Computed values

compound  case  theory  remark  core-level Cl 2p3/2 binding energy (from the vacuum level of the adsorbate-free surface, calibrated to one measured line) [eV]
non-crystalline HfO2 carrying 6.7 fluorine atoms per nm² of surface  Cl atom (bonded to Ta, and to Hf of the surface; one of 2 alike) of intact adsorbed TaCl5, adsorption density 0.84 nm⁻²  PBEsol ΔSCF on r2SCAN+rVV10 geometries  its lab check passed, but had no case like this; one small patch, and a learned potential made the glass; the surface is metastable, as it has a lower form  205.26